splitting of chemisorbed CO2 into adsorbed CO and an oxygen adatom on Si-terminated MoSi2(112) with the tetragonal structure | rev-vdW-DF2 (remark: not checked against measurements) | reaction energy at infinite separation of the adsorbed species: -0.03 eV
reaction Ni(iPr-amd)2* → Ni(iPr-amd)* + iPr-amd* on Ni/Si-terminated NiSi(111), iPr-amd: N,N'-diisopropylacetamidinate | rev-vdW-DF2 (remark: this method puts whole depositions too far uphill) | reaction energy at infinite separation of the adsorbed species: -2.69 eV